{"compound": "beta-SiC", "system": "Cl_i, q = +1, defect density 1×10²⁰ cm⁻³, without phonon-carrier scattering", "method": "PBEsol (partly with r²SCAN force constants) + T-matrix and Boltzmann transport", "remark": "the same calculation in r2SCAN missed its lab check on dopants that give free carriers; the defect's scattering is probably a little low; may not be converged in the phonon mesh; from a small supercell, whose images affect the defect strongly", "κ_lat at 300 K with defect-induced IFC changes alone (defect mass set to zero) [W/mK]": 289}
{"compound": "Ga1 In1 O4 Zn1", "space_group": "No. 160", "system": "Zr_In, modeled as ordered, 1 x 10^20 defects per cm^3 of charge +1, ignoring phonon scattering by free carriers, mean over all directions", "method": "PBEsol (partly with r²SCAN force constants) + T-matrix and Boltzmann transport", "remark": "the same calculation in r2SCAN missed its lab check on dopants that give free carriers; the defect's scattering is probably a little low; the change in the bonds probably reaches beyond the atoms calculated; the real, disordered material conducts heat much less well", "phonon thermal conductivity at 300 K with mean free paths limited to 20 nm by boundary scattering [W/mK]": 5.21, "phonon thermal conductivity at 300 K with mean free paths limited to 100 nm by boundary scattering [W/mK]": 9.25, "phonon thermal conductivity at 300 K with mean free paths limited to 1000 nm by boundary scattering [W/mK]": 15.7}
{"compound": "w-AlN", "system": "B_i, charge state +1, free-carrier scattering neglected, directionally averaged", "method": "r²SCAN + T-matrix and Boltzmann transport", "remark": "this method missed its lab check on dopants that give free carriers; the defect's scattering is probably a little low", "lattice thermal conductivity (LTC) with 1 × 10^17 defects/cm^3 at T = 300 K [W/mK]": 344, "κL at 300 K with 1 × 10¹⁸ defects/cm³ [W/mK]": 337, "lattice thermal conductivity at 300 K for a defect concentration of 1 × 10¹⁹ cm⁻³ [W/mK]": 288, "phonon thermal conductivity at 300 K and a defect density of 1 × 10²⁰ cm⁻³ [W/mK]": 162, "κ_lat(300 K) at a defect concentration of 1×10²¹ cm⁻³ [W/mK]": 61.4}
{"compound": "diamond (C)", "system": "Li_C, +1 charge state with 2 unpaired spins, lithium displaced from the lattice site on relaxation, excluding scattering by free carriers", "method": "r²SCAN + T-matrix and Boltzmann transport", "remark": "this method missed its lab check on dopants that give free carriers; leaves out scattering by the defect's spin or reorientation; rough, as an atom is too loosely held to be harmonic", "lattice thermal conductivity (LTC) with 1 × 10^17 defects/cm^3 at T = 300 K [W/mK]": 2330, "κL at 300 K with 1 × 10¹⁸ defects/cm³ [W/mK]": 2200, "lattice thermal conductivity at 300 K for a defect concentration of 1 × 10¹⁹ cm⁻³ [W/mK]": 1560, "phonon thermal conductivity at 300 K and a defect density of 1 × 10²⁰ cm⁻³ [W/mK]": 643, "κ_lat(300 K) at a defect concentration of 1×10²¹ cm⁻³ [W/mK]": 216}